Q: What does HSE06 on r2SCAN geometries give for an H atom (neighbours In at 1.76 Å (which has 3 O), In at 2.37 Å (4 O); nearest O at 2.40 and 2.79 Å) at an O vacancy holding one H (charge 0; as H on metal; the missing O was bonded to 3 In; nearest metals In at 2.2 Å, In at 2.3 Å, In at 2.4 Å, Zn at 3.2 Å and In at 3.7 Å) in low-density amorphous InGaZnO4 (4.75 g/cm³) (remark: a learned potential made the glass; it may ionize in a larger cell; this form is never the stable one in HSE06)?
A: The net s spin on the atom (in its PAW sphere) is 0.003 electrons.